DFT results

crystal & symmetry & theory & formation energy [eV per atom] \\
\hline
Ru$_{2}$ThSiC & Cmcm & r2SCAN meta-GGA & -0.68 \\